tetragonal strontium titanate (space group I4/mcm, #140), cadmium on the titanium site (Cd_Ti), net spin 1 μB at charge -1 and 0 μB at charge -2 by HISS (remark: one charge is never the lowest (negative U); depends on the cell's size; may include a distortion of the host itself; such values missed their lab check) → effective vibrational quantum ħΩ at charge -1 along the generalized coordinate Q between charge states -1 and -2 24 meV, ΔE_rel at q = -2, initial geometry q = -1 1.74 eV, electron–phonon coupling strength (Huang–Rhys factor) in charge state -2, from the geometry of charge state -1 61, effective vibrational quantum ħΩ at charge -2 along the generalized coordinate Q between charge states -1 and -2 25 meV, full width at half maximum of the emission band at 0 K for electron capture at charge -1 0.59 eV